Computed values

According to r²SCAN, spinel MnSc₂Se₄ (remark: with most of the surface rearranged) has an elongation of the Wulff polyhedron of 1, an equilibrium crystal shape (ECS) flatness of 1, a percentage area of the main crystallographic form in the equilibrium habit of 44 %, a weighted surface energy γ̄ (Wulff shape) of 0.609 J/m², a formation energy of a 5 nm nanoparticle of -1.561 eV per atom and a sphericity of the Wulff shape of 0.94. According to the study of doping limits (r2SCAN, against HSE06's band edges), AlNOZn (space group Pca2₁, No. 29) has a p-type pinning level E_pin − E_VBM of 1.98 eV. At the r²SCAN level, the (112) surface of CaZn2AlSi (space group I4mm) (remark: on the Al side of (112), next to Al and Ca) shows a final-state energy for CH₄ dissociation onto adjacent sites (r2SCAN) of -0.38 eV. In the lab, BaCrO4 (Pnma) shows a band gap of 2.6 eV. At the HSE06 level, barite-type BaCrO₄ shows a calculated E_g^dir of 4.41 eV.